First-principles data

We ran PBEsol on polar orthorhombic (Pca21) Hf0.5Zr0.5O2 with Zn on 3.12% of the cation sites and compensating vacancies on 1.56% of the O sites ((001)-oriented film at 0% biaxial strain, single Zr16Hf15ZnO63 special quasirandom structure, lowest unconstrained polarization-switching path found for 32 formula units) (remark: not checked against measurements; the path passes a structure below both polar states) and found that its ferroelectric switching barrier is 32.1 meV per formula unit.
When a W atom (in a molecule with no bond to the surface; bonded to 6 C) of intact adsorbed W(CO)6 on amorphous Al2O3 with 7.2 OH per nm² (coverage 0.90 per nm²) is calculated with PBEsol ΔSCF on r2SCAN+rVV10 geometries (remark: its lab check passed, but had no case like this; one small patch, and a learned potential made the glass; the surface is metastable, as it has a lower form; its calibration, in a metal, may not carry over; a bond of the surface opens; less sure for a transition metal in a compound), the W 4f7/2 core ionization energy (relative to the vacuum level of the surface with no adsorbate, calibrated using one experimental peak) is 37.07 eV.
We ran HISS on P on N's site next to a vacancy of Ga in wurtzite GaN (space group P63mc) (net spin 1 μB at charge 0 and 0 μB at charge -1) (remark: the same atoms are lower as another defect; it has rearranged away from the named sites; such values missed their lab check) and found that its reorganization energy in charge state 0, from the optimized geometry of charge state -1 is 2.27 eV and its reorganization energy in charge state -1, from the optimized geometry of charge state 0 is 1.14 eV.
We ran HSE06 on a defect pair of a substitutional Cl impurity at the C site and a substitutional vanadium impurity at the Si site in 4H-carborundum (4H polytype, charge +1, spin 3/2, on the quasi-cubic site of C and the quasi-cubic site of Si, about Cs symmetry, nucleus: Si with 3 C at 1.83 to 1.84 Å, 1 Cl at 2.55 Å and 2 Si at 2.61 to 2.63 Å, 4.05 Å from the atom with the most spin) (remark: the isotropic part lacks core polarization) and found that its smallest-magnitude principal value of the ²⁹Si hyperfine tensor is -24.4 MHz, its ²⁹Si principal hyperfine coupling constant (intermediate in magnitude) is -24.6 MHz and its ²⁹Si A-tensor eigenvalue of greatest magnitude is -76.7 MHz.
When SF6 on clean monoclinic HfO2(001) (molecular adsorption, coverage 0.95 nm⁻²) is calculated with r2SCAN+rVV10 (remark: the surface is metastable, as it has a lower form), the surface distortion energy is 0.04 eV, the adsorbate contribution to the deformation energy is 0.08 eV, the interaction energy between the distorted adsorbate and distorted surface is -0.57 eV and the nonlocal dispersion component of E_ads is -0.29 eV.
When GaAs (F-43m) with Sn on 6.25% of the As sites (1.4×10²¹ cm⁻³) (periodic array of neutral dopants, at the undoped r2SCAN lattice, no spin-orbit coupling) is calculated with HSE06 on r2SCAN geometries (remark: not checked against measurements), the hole Fermi energy (E_v − E_F) with the acceptors replaced by host atoms and their holes compensated by jellium is 0.358 eV.
When SiH3Cl* scission to SiH3* + Cl* on Si-terminated TaSi2 (10-12) precovered by 9.2 Cl nm⁻² (surface cell area 1.53 nm²) is calculated with r2SCAN+rVV10//rev-vdW-DF2 (remark: not checked against measurements; the surface itself rearranges; the layer rearranges into a lower form than its reference; the layer rearranges into a higher form than its reference, and a lower one may exist; an adsorbed state may be short-lived; the layer has a lower arrangement that the search missed; may include a further rebuilding of the surface; the layer is metastable), the reaction energy with each species adsorbed separately is 1.58 eV.
When a Zn atom (bonded to 4 O; 3.00 Å from the defect) at interstitial H (charge -1; as H on metal; nearest metals Ga at 1.6 Å, In at 2.0 Å, Zn at 3.0 Å, Ga at 3.1 Å and In at 3.5 Å) in amorphous mixed oxide of indium, gallium and zinc in the atomic proportions 2:3:1 is calculated with LAK on r2SCAN geometries (remark: such values missed their lab check; a learned potential made the glass; usually not the lowest form at this charge; includes a lasting rearrangement of the glass), the nuclear quadrupole coupling constant C_Q of ⁶⁷Zn is 28.7 MHz.